Compound, Space group, Functional, "Bulk resistivity × MFP, c direction [10⁻¹⁶ Ω m²]"
YPt3B, P4mm, r²SCAN, 19.83